DFT results

compound, space group, system, theory, remark, result
"Zn at the Σ11 STGB (boundary plane (113), tilt axis [1-10]) in fcc Ir", -, "substituted for Ir, areal solute concentration 2.72 atoms/nm²", r2SCAN, -, nearest-neighbour Zn–Ir spacing (minimum) 2.55 Å; Bader charge on the zinc solute 0.66 e; expansion normal to the boundary relative to the clean boundary -0.02 Å
PtAl, P213, "isolated [100] wire in vacuum, 1.2 nm in diameter,, Al19Pt19 per period, 38 atoms in total", r2SCAN, -, "mean change in bond length after relaxation, relative to the as-cut structure -1.1 %; largest center-to-center distance between atoms across the nanowire 11.2 Å"
isolated C⁰–Mn⁰ atom pair, -, "lowest electronic state found, head-on collision, vs. center-of-mass energy", scalar-relativistic MP2, not checked against measurements, distance of closest approach r_0 at E = 1 eV 1.218 Å; distance of closest approach r_0 at E = 30 eV 0.885 Å; distance of closest approach r_0 at E = 100 eV 0.697 Å; distance of closest approach r_0 at E = 300 eV 0.520 Å; distance of closest approach r_0 at E = 1000 eV 0.3325 Å; distance of closest approach r_0 at E = 3000 eV 0.2054 Å
Si-Si bond oxidation by H2O2 in water (silicon cluster model Si(SiH3)2(OH)-SiH3), -, "explicit solvation by 3 extra waters, 1 molar etchant, oxidation in more than one elementary step", DLPNO-CCSD(T)/CBS//B3LYP-D4 plus ωB97M-V/SMD solvation, this method missed its lab check; the change with temperature is unreliable, decadic logarithm of the Eyring–Polanyi rate per bond in s⁻¹ at 80 °C with etchant at 1 mol dm⁻³ -5.1